DFT results

Q: What does r2SCAN on r2SCAN+rVV10 geometries give for a surface Al atom (bonded to 6 Ni and 4 Al, and to Co of the adsorbate; level with the adsorbate-free surface's top heavy atom) beside intact adsorbed Co(CO)3(NO) on clean NiAl(110) slab (coverage 1.08 per nm²)?
A: The Bader charge of Al (ground state) is 1.71 e and the Bader charge of Al (with the core hole, counting its charge) is 0.06 e.